Calculated properties

Formula, Case, Method, Remark, Molecular adsorption energy (negative if bound) [eV]
OH-terminated amorphous SiO₂ (4.1 OH nm⁻²), "AlCl3 adsorbed on a full inhibitor layer of (dimethylamino)trimethylsilane (bound by SiMe3(NMe2) + H* → SiC3H9* + C2H7N; 2.8 per nm²), less one molecule per cell,, A = 1.45 nm² per cell", rev-vdW-DF2//r²SCAN+rVV10, not checked against measurements; one patch of a glass that a learned potential made; the slab has a lower form, -1.29
clean Ru(0001) surface, "H2O adsorbed on a full inhibitor layer of butylamine (bound by BuNH2 → C4H10N* + ½ H2; 2.5 per nm²), A = 1.57 nm² per cell", optB88-vdW//r²SCAN+rVV10, r2SCAN+rVV10 missed its lab check on layers' densities and losses, -0.65